According to HSE06 (relaxed in HSE06), interstitial H in amorphous In-Ga-Mg oxide (In:Ga:Mg = 1:1:1) (mean over samples, Fermi level at the conduction band minimum, against ½H2) (remark: a learned potential made the glass; not checked against measurements) has a formation energy at the most stable site (charge +1) of -0.73 eV and a formation energy at the most stable site (charge -1, counting only the hydride at -1) of 0.39 eV.